Crystal & Space group & Theory & Remark & Result & measured \\
\hline
NaAgCuF5 & C2/c & HSE06 & - & calculated lowest direct bandgap 1.04 eV & - \\
K$_2$Al(SO$_4$)F$_3$ & Pbcn & HSE06 & - & calculated lowest direct bandgap 7.96 eV; calculated SOC-corrected band gap 7.96 eV & - \\
NaH$_5$P$_2$O$_6$ & Cc & r²SCAN & - & calculated lowest direct bandgap 6.92 eV & - \\
C$_{17}$H$_{12}$BrFN$_2$O$_2$ & P$\bar{1}$ & HSE06 & - & calculated lowest direct bandgap 3.08 eV; calculated SOC-corrected band gap 2.83 eV & - \\
BaSr$_2$PbS$_4$ & Imma & HSE06 & - & calculated lowest direct bandgap 3.26 eV; calculated SOC-corrected band gap 2.86 eV; calculated minimum direct band gap with spin-orbit coupling 2.86 eV & - \\
Na$_3$PTe$_4$ & I$\bar{4}$3m & HSE06 & - & calculated lowest direct bandgap 0.33 eV; calculated SOC-corrected band gap 0.34 eV; calculated minimum direct band gap with spin-orbit coupling 0.34 eV & - \\
ordered Na$_3$Sb$_{0.5}$P$_{0.5}$ & P$\bar{6}$m2 & HSE06 & - & calculated lowest direct bandgap 0.86 eV; calculated SOC-corrected band gap 0.67 eV; calculated minimum direct band gap with spin-orbit coupling 0.67 eV & - \\
Nb3SCl7 & P3m1 & r²SCAN+rVV10 & - & calculated lowest direct bandgap 1.03 eV & - \\
3R-WSe$_2$ & - & HSE06 & - & calculated lowest direct bandgap 2.03 eV; calculated SOC-corrected band gap 1.36 eV; calculated minimum direct band gap with spin-orbit coupling 1.69 eV & WSe2 (2H): band gap = 1.2 eV (bulk); WSe2 (2H, P63/mmc): smallest direct gap = 1.71 eV (77 K, A exciton transition energy, exciton binding not added) \\
C$_{20}$H$_{24}$N$_2$O$_6$ & P$\bar{1}$ & HSE06 & - & calculated lowest direct bandgap 2.95 eV; calculated SOC-corrected band gap 2.86 eV & - \\
monoclinic NdAl3(BO3)4 & C2/c, No. 15 & HSE06 & 4f levels left out & calculated lowest direct bandgap 6.90 eV & - \\
WO$_2$(SeO$_3$) & Cc & HSE06 & - & calculated lowest direct bandgap 3.71 eV; calculated SOC-corrected band gap 3.66 eV; calculated minimum direct band gap with spin-orbit coupling 3.68 eV & - \\
Y4Te2SeS4 & C2/m & HSE06 & - & calculated lowest direct bandgap 2.38 eV; calculated SOC-corrected band gap 2.10 eV; calculated minimum direct band gap with spin-orbit coupling 2.26 eV & - \\
Na$_3$Ag$_3$Sb$_2$ & R$\bar{3}$m & HSE06 & - & calculated lowest direct bandgap 0.96 eV; calculated SOC-corrected band gap 0.47 eV; calculated minimum direct band gap with spin-orbit coupling 0.79 eV & - \\
KGdP$_2$O$_7$ & C2 & HSE06 & - & calculated lowest direct bandgap 7.38 eV & - \\
Rb2NaIn3Br6 & C2/m & HSE06 & - & calculated lowest direct bandgap 3.33 eV; calculated SOC-corrected band gap 3.20 eV & - \\